formula; space group; system; method; result; observed
BaSrPdAg; F-43m; -; r²SCAN; "unit cell dimension a 7.783 Å; mass density 6.188 g/cc; mean distance to the closest neighbouring atom 3.370 Å; closest atom–atom distance 3.370 Å"; -
Zr2Si; I4/mcm; -; r²SCAN; "unit cell dimension a 6.630 Å; c-axis lattice parameter 5.296 Å"; a = 6.612 Å (tetragonal)
CoPtPdNi; I-4m2; -; GGA-PBEsol; "unit cell dimension a 3.761 Å; c-axis lattice parameter 7.220 Å"; -
Ta3B2; P4/mbm; Au_Ta (12-fold site), 1/18 substitution; r²SCAN; "unit cell dimension a 6.182 Å; c-axis lattice parameter 3.285 Å; ⟨dNN⟩ (dopant site, 12-fold coordination) 2.745 Å; change in cell volume per atom -0.058 %"; -